Formula, System, Theory, Remark, Result
SiI2N(CH3)2 adsorbed on Si-terminated tetragonal WSi2(112), -, optB88-vdW//rev-vdW-DF2, the same calculation in rev-vdW-DF2 missed its lab check, "formation energy (against CH4(g), NH3(g), SiH4(g), HI(g) and H2(g)) -2.03 eV"
Ir(211)-adsorbed Ir(CH3C(O)CC(CH3)O)(CO)2, -, optB88-vdW//rev-vdW-DF2, "the same calculation in rev-vdW-DF2 missed its lab check; some starts fell apart, so it may be short-lived", "formation energy (against Ir(s), CH4(g), H2O(g) and H2(g)) 5.40 eV"
Mo(CH3C(CH2)(CH3)N)((CH3)3CN)Cl2 adsorbed on Mo(110), -, rev-vdW-DF2, this method missed its lab check, "formation energy (against Mo(s), CH4(g), NH3(g), HCl(g) and H2(g)) -0.26 eV"
N on O's site in amorphous In-Ga oxide (In:Ga = 3:1), "at an O site originally bonded to Ga at 1.84 Å, Ga at 1.98 Å, In at 2.24 Å, In at 2.43 Å, Fermi level at the conduction band minimum, against ½N2 and ½O2", HISS, "a learned potential made the glass; not checked against measurements, and a related check on crystals missed; a single hole may be bound too weakly; one site in one model", formation energy (charge 0) 4.73 eV
SiBrN(CH3)2 adsorbed on Si-terminated tetragonal MoSi2(112), -, optB88-vdW//rev-vdW-DF2, the same calculation in rev-vdW-DF2 missed its lab check, "formation energy (against CH4(g), NH3(g), SiH4(g), HBr(g) and H2(g)) -0.59 eV"
self-trapped holes (a peroxide at charge +2) in amorphous Ga-Zn oxide (Ga:Zn = 2:1), "on atoms within a few Å of an O site at the top of the valence band, originally bonded to Ga at 1.82 Å, Zn at 1.90 Å, Zn at 1.93 Å, Fermi level at the conduction band minimum, against the perfect film", HISS, "a learned potential made the glass; not checked against measurements, and a related check on crystals missed; a single hole may be bound too weakly; one site in one model", formation energy (charge +1) 3.57 eV
Al(CH3CH(CH2)CH3)2/CoAl(110) (Al/Co-terminated), -, optB88-vdW//rev-vdW-DF2, the same calculation in rev-vdW-DF2 missed its lab check, "formation energy (against Al(s), CH4(g) and H2(g)) 2.92 eV"
oxygen interstitial defect in amorphous In-Ga-Zn oxide of metal composition In:Ga:Zn = 2:1:1, "site-averaged, EF at the CBM, relative to ½O2", HSE06 hybrid DFT, "a learned potential made the glass; not checked against measurements, and a related check on crystals missed", formation energy (charge 0) 0.91 eV; formation energy (charge -2) -0.82 eV
fluorine interstitial defect in amorphous In-Ga-Zn oxide of metal composition In:Ga:Zn = 5:1:3, "site where it relaxes to a fluoride ion in the -1 charge state, d(F–In) = 2.17 Å, d(F–Zn) = 2.20, 2.23 Å, EF = EC, μ_F = ½E(F2)", r2SCAN meta-GGA, a learned potential made the glass; not checked against measurements; one site in one model, formation energy (charge -1) -2.81 eV
Ru(cyclo[CCHCHCHCHCH])/Ru(10-11), -, optB88-vdW//rev-vdW-DF2, the same calculation in rev-vdW-DF2 missed its lab check, "formation energy (against Ru(s), CH4(g) and H2(g)) 5.33 eV"
oxygen interstitial defect in amorphous In-Ga-Zn oxide of metal composition In:Ga:Zn = 1:4:1, "at a site where it rests at charge 0 as a peroxide ion, with O bonded to Ga at 1.85 Å, and O bonded to Ga at 1.87 Å, Ga at 2.26 Å, Fermi level at the conduction band minimum, against ½O2", DD-PBE0, "a learned potential made the glass; not checked against measurements, and a related check on crystals missed; a single hole may be bound too weakly; one site in one model; includes a lasting rearrangement of the glass; a lower form of another sort isn't counted", formation energy (charge -1) -0.30 eV
cyclo[CCHCH2CHCHCHCHCH] ring on Al-terminated CuAl2(001) (θ phase), -, RPBE//rev-vdW-DF2, the same calculation in rev-vdW-DF2 missed its lab check, formation energy (against CH4(g) and H2(g)) 10.79 eV
interstitial N2 in amorphous InGaZnO_x (In:Ga:Zn = 3:1:2), "void-adjacent site where it sits as molecular N2 in charge state 0, one N bonded to Zn at 2.48 Å and the other to no metal, EF at the CBM, relative to N2 gas", HSE06 hybrid DFT, a learned potential made the glass; not checked against measurements; without dispersion; one site in one model; includes a lasting rearrangement of the glass, formation energy (charge 0) 2.05 eV
"atomically adsorbed hydrogen on I-covered CoSi2(111) (Si-terminated, initial I coverage 7.2 per nm²)", A = 1.12 nm², RPBE//rev-vdW-DF2, the same calculation in rev-vdW-DF2 missed its lab check on clean surfaces, formation energy (against H2(g)) -0.14 eV; change in adsorption energy from the clean surface (positive if weaker) 0.13 eV
H_i in low-density a-InGaZnO4 (ρ = 5.24 g/cm³), "site-averaged, EF at the CBM, relative to ½H2", DD-PBE0, "a learned potential made the glass; not checked against measurements; some of its traps are shallow in r2SCAN, and may ionise in a larger cell", formation energy (charge -1) -0.26 eV
F_O in amorphous In-Ga oxide (In:Ga = 1:1), "O site originally coordinated by Ga (1.83 Å) and two In (2.11, 2.16 Å), EF at the CBM, referenced to ½F2 and ½O2", DD-PBE0, a learned potential made the glass; not checked against measurements; one site in one model, formation energy (charge +1) -0.12 eV
substitutional F at the O site in a-InGaZnO with In:Ga:Zn = 1:3:6, "O site originally coordinated by Ga (1.87 Å) and three Zn (1.97, 2.05, 2.05 Å), EF at the CBM, referenced to ½F2 and ½O2", HISS, "a learned potential made the glass; not checked against measurements; one site in one model; the ion has left its site, so it's more like an interstitial near a neutral vacancy; includes a lasting rearrangement of the glass", formation energy (charge -1) 0.61 eV
substitutional F at the O site in a-InGaZnO with In:Ga:Zn = 2:3:1, "at an O site with original In–O bond lengths of 2.05, 2.08 and 2.11 Å, EF at the CBM, referenced to ½F2 and ½O2", r2SCAN meta-GGA, a learned potential made the glass; not checked against measurements; one site in one model, formation energy (charge +1) -1.54 eV
substitutional N at the O site in a-InGaZnO with In:Ga:Zn = 2:1:2, "O site originally coordinated by Zn (2.01 Å) and three In (2.08, 2.19, 2.24 Å), EF at the CBM, referenced to ½N2 and ½O2", r2SCAN meta-GGA, "a learned potential made the glass; not checked against measurements, and a related check on crystals missed; one site in one model", formation energy (charge +1) 5.13 eV; formation energy (charge -1) 3.98 eV
CH3CHCHC adsorbed on the (100) facet of RuAl with Al as the terminating layer, -, optB88-vdW//rev-vdW-DF2, the same calculation in rev-vdW-DF2 missed its lab check, formation energy (against CH4(g) and H2(g)) 4.14 eV
SiI2OCH(CH2N(CH3)2)(CH3)* on Ni-terminated δ-Ni2Si(100) (b < a < c setting), -, rev-vdW-DF2, this method missed its lab check, "formation energy (against CH4(g), NH3(g), H2O(g), SiH4(g), HI(g) and H2(g)) -1.30 eV"
interstitial H atom in the vicinity of the a-HfO2/a-Al2O3 interface, "0.3 Å from interface 2 in a-Al2O3, bonded to 1 O for q = +1 and to 2 Hf for q = -1, EF at the VBM of a-HfO2, relative to H2 molecules", HISS, one site in one model; its depth differs with its charge; not checked against measurements, formation energy (charge +1) -3.34 eV
CH2CHCHC adsorbed on the Al/Rh-terminated RhAl(110) surface, -, rev-vdW-DF2, this method missed its lab check, formation energy (against CH4(g) and H2(g)) 4.74 eV
hydrogen interstitial defect in amorphous In-Ga-Zn oxide of metal composition In:Ga:Zn = 1:2:1, "site-averaged, EF at the CBM, relative to ½H2", HSE06 (relaxed in HSE06), "a learned potential made the glass; not checked against measurements; some of its traps are shallow in r2SCAN, and may ionise in a larger cell", formation energy (charge -1) 0.48 eV
CH3N(C)CH2C(CH2)O/Ni(111), -, r2SCAN+rVV10//rev-vdW-DF2, the same calculation in rev-vdW-DF2 missed its lab check, "formation energy (against CH4(g), NH3(g), H2O(g) and H2(g)) 5.47 eV"
Cl on O's site in amorphous In-Ga oxide (In:Ga = 1:2), "mean over sites, Fermi level at the conduction band minimum, against ½Cl2 and ½O2", DD-PBE0, a learned potential made the glass; not checked against measurements, formation energy (charge +1) 2.59 eV
atomic B adsorbed on Rh(111), -, RPBE//rev-vdW-DF2, the same calculation in rev-vdW-DF2 missed its lab check, formation energy (against BH3(g) and H2(g)) -0.96 eV
F on O's site in amorphous In-Ga-Zn oxide (In:Ga:Zn = 4:1:1), "at an O site originally bonded to In at 2.08 Å, In at 2.12 Å, In at 2.13 Å, Fermi level at the conduction band minimum, against ½F2 and ½O2", HSE06 hybrid DFT, a learned potential made the glass; not checked against measurements; one site in one model, formation energy (charge +1) -1.58 eV
O vacancy near the amorphous HfO2/amorphous InGaZn4O7 interface, "a-InGaZn4O7 side, 2.9 Å from interface 2, local coordination 1 Ga + 3 Zn, Fermi level at the valence band maximum of a-InGaZn4O7, O2 molecule reference", HISS, one site in one model; a lower structure may be missing; not checked against measurements, formation energy (charge +2) -3.08 eV
CH2C(C)CHCHC adsorbed on Sc/Si-terminated ScSi(010) (axes c < a < b), -, r2SCAN+rVV10//rev-vdW-DF2, the same calculation in rev-vdW-DF2 missed its lab check, formation energy (against CH4(g) and H2(g)) 7.57 eV
Si-terminated TiSi(210) slab with CH3CHCHC adsorbed (bulk axes b < c < a), -, RPBE//rev-vdW-DF2, the same calculation in rev-vdW-DF2 missed its lab check, formation energy (against CH4(g) and H2(g)) 4.74 eV
interstitial Cl in amorphous In-Ga-Zn oxide (In:Ga:Zn = 10:1:1), "at a site where it rests at charge -1 as a chloride ion, with Cl bonded to Zn at 2.37 Å, In at 2.72 Å, Fermi level at the conduction band minimum, against ½Cl2", HSE06 hybrid DFT, a learned potential made the glass; not checked against measurements; one site in one model, formation energy (charge -1) -1.21 eV